Crystal  Space group  System  Theory  E_f [eV]
tetragonal Al1 Fe14 Si1  P4/mmm, No. 123  neutral V_{Fe} center (site 1 of 5), 32-atom supercell, elemental reference states  r²SCAN  2.00